Q: What does r2SCAN on r2SCAN+rVV10 geometries give for a C atom (in C8H20HfO4; bonded to 3 H and C; C-C 1.52 Å; one of 3 alike) of reacted Hf(OEt)4 (split into C6H15HfO3 (on O) and C2H5O (on Si)) on non-crystalline SiO2 carrying 4.1 OH per nm² of surface (coverage = 0.34/nm2) (remark: one small patch, and a learned potential made the glass; the surface is metastable, as it has a lower form; other products may be lower)?
A: The ground-state q_Bader(C) is 0.10 e, the C Bader charge (core-hole state, incl. hole charge) is -1.12 e, the gain in QTAIM electron population of the adsorbate due to the core hole (exaggerates the charge transfer) is 0.04 and the CLS_max − CLS_min for C 1s over like atoms (initial state) is 0.46 eV.

Task: estimate the r2SCAN on r2SCAN+rVV10 geometries result for a C atom (in CH3; bonded to 3 H, and to 3 Ru of the surface; one of 2 alike) of reacted GaMe3 (split into CH3Ga (on Ru) and 2 × CH3 (on Ru)) on bare (0001)-oriented ruthenium surface (coverage = 0.99/nm2) (remark: other products may be lower).
Answer: ground-state q_Bader(C) -0.45 e, C Bader charge (core-hole state, incl. hole charge) -1.19 e and gain in QTAIM electron population of the adsorbate due to the core hole (exaggerates the charge transfer) 0.71